Q: What does r2SCAN+rVV10 give for H adsorbed on Si(100)-(2×1):Cl, one Cl per dimer atom (coverage 0.85 per nm²) (remark: a bond of the surface opens)?
A: The shortest interfacial H-Si bond, adsorbate H to substrate Si is 1.49 Å.

Q: What does LAK on r2SCAN geometries give for a Zn atom (neighbours O at 1.95, 1.96, 1.96 and 2.13 Å; nearest metal Ga at 2.88 Å; 3.63 Å from the defect) at an O vacancy (charge +1; the missing O was bonded to 1 In, 2 Ga and 1 Zn; nearest metals Ga at 1.7 Å, Zn at 1.9 Å, In at 2.5 Å, Ga at 2.7 Å and Ga at 3.0 Å) in amorphous In-Ga-Zn oxide (In:Ga:Zn = 1:3:6) (remark: not checked against measurements; a learned potential made the glass; it may ionize in a larger cell; the isotropic part lacks core polarization; this form is never the stable one in HSE06)?
A: The zinc-67 isotropic hyperfine constant is 31.2 MHz, the smallest-magnitude ⁶⁷Zn A-tensor principal component is 30.3 MHz, the zinc-67 principal hyperfine parameter A of intermediate magnitude is 30.7 MHz and the principal value of A(⁶⁷Zn) with the largest magnitude is 32.6 MHz.

Q: What does scalar-relativistic r2SCAN give for a single gas-phase pair of neutral Nb and Hg atoms (lowest electronic state found)?
A: The highest occupied orbital eigenvalue εH at 2.4 Å is -3.57 eV, the highest occupied orbital eigenvalue εH at 2.6 Å is -3.58 eV and the highest occupied orbital eigenvalue εH at 2.8 Å is -3.59 eV.

Q: What does LAK on r2SCAN geometries give for a Zn atom (bonded to 4 O; 3.37 Å from the defect) at an O vacancy (charge +2; the missing O was bonded to 3 Ga; nearest metals Ga at 2.2 Å, Ga at 2.2 Å, Ga at 2.8 Å, Ga at 3.3 Å and Zn at 3.4 Å) in a-Ga-Zn-O (cation ratio Ga:Zn = 2:1) (remark: such values missed their lab check; a learned potential made the glass; includes a lasting rearrangement of the glass)?
A: The C_Q (e²qQ/h) of ⁶⁷Zn is -14.5 MHz.

Task: estimate the transition-state theory on RPBE//r2SCAN+rVV10 result for the reaction Me* → CH2* + H* (ligand's decomposition on a metal; following CH4 → Me* + H) on bare Ir(111) (1.02 nm² cell).
Answer: log₁₀ of the first-order rate constant for barrier crossing at 100 °C, in s⁻¹ 6.7, log₁₀ of the first-order rate constant for barrier crossing at 200 °C, in s⁻¹ 7.8, log₁₀ of the first-order rate constant for barrier crossing at 300 °C, in s⁻¹ 8.5 and log₁₀ of the first-order rate constant for barrier crossing at 400 °C, in s⁻¹ 9.1

Task: estimate the harmonic transition-state theory on r2SCAN+rVV10//rev-vdW-DF2 result for the reaction SiCl3F* → SiCl3* + F* on Mo/Si-terminated tetragonal MoSi2(110) (remark: the same calculation in rev-vdW-DF2 missed its lab check on barriers; only an estimate, as no saddle converged).
Answer: log10(kf/s⁻¹) at 200 °C 1.8, log10(kf/s⁻¹) at 300 °C 3.7, log10(kf/s⁻¹) at 400 °C 5.1, base-10 logarithm of the per-site reverse rate constant in s⁻¹ at 300 °C and unit coverages 7.3 and log10 of the reaction probability per incident gas molecule at 300 °C 0.0

Task: estimate the HSE06 (partly with r2SCAN force constants) + T-matrix and Boltzmann transport result for a sulfur substitutional on oxygen in monoclinic hafnium oxide (threefold O site, neutral, S relaxed off the site, 1e20 defects/cm³, averaged over directions) (remark: the same calculation in r2SCAN missed its lab check; the host's anharmonic force constants fit less well than usual).
Answer: lattice thermal conductivity at 300 K with defect scattering from the mass difference only 12.9 W m-1 K-1 and lattice thermal conductivity at 300 K with defect scattering from force-constant changes only 11.1 W m-1 K-1

Q: What does ωB97M-V/C-PCM//B3LYP-D4 give for aqueous-phase scission of the silicon–oxygen bond in SiF3-OSiH3 (a molecular model for SiO2) by the H2F3⁻ ion (3 further explicit waters, etchant at 1 mol/L, an alternative to the lowest path found, associative path) (remark: this method missed its lab check)?
A: The free energy of activation ΔG_act (25 °C, max. rise from reactants or any prior minimum) is 34.3 kJ mol⁻¹.

Task: estimate the rev-vdW-DF2 result for the TiSi2(131) surface step Si3H8(ad) → SiH3SiH2SiH2(ad) + H(ad) (Strukturbericht C54, Si/Ti-terminated, cell edges a < b < c) (remark: this method missed its lab check; it probably has a faster way to split).
Answer: forward activation barrier from the adsorbed reactant 0.12 eV and apparent activation energy relative to the gas-phase reactant -2.12 eV

Q: What does r2SCAN ΔSCF on r2SCAN+rVV10 geometries give for an F atom (bonded to Si of the surface; accepting an H bond from O) of reacted F2 (split into F (on Si) and HF (with H from the slab, with no bond to the surface)) on 4H-SiC(0001) with a monolayer of OH (one on each top Si site) (coverage 1.02 per nm²) (remark: not checked against measurements; an idealized termination; other products may be lower)?
A: The F 1s binding energy minus that of F bonded to F in gaseous F2 is -5.90 eV, the F 1s BE shift due to initial-state effects (reference: F attached to one F in an isolated F2 molecule) is -3.22 eV and the F 1s final-state shift with respect to F bound to F in gas-phase F2 is -2.68 eV.

Q: What does r2SCAN+rVV10 give for an inhibitor layer of acetylacetone (enol) (bound by Hacac + OH* → C5H7O2* + H2O) on hydroxylated m-ZrO2(-111) with 4.5 × 10¹⁴ bridging OH/cm² (1.33 nm² cell, 0.8 molecules per nm²)?
A: The mean O-Zr bond length to the surface is 2.21 Å, the average total Bader charge of the largest chemisorbed fragment of a molecule is -0.75 e and the change in the surface-normal dipole moment per cell compared with the uninhibited surface, positive if its positive end is on the vacuum side is 0.37 e Å.

Task: estimate the r2SCAN+rVV10 result for Si(OEt)4 adsorbed on bare α-Al2O3(0001) (coverage 0.73 per nm², intact).
Answer: slab deformation energy 0.48 eV, adsorbate preparation energy 0.30 eV, interaction energy of the deformed adsorbate and surface -3.27 eV and nonlocal dispersion component of E_ads -0.73 eV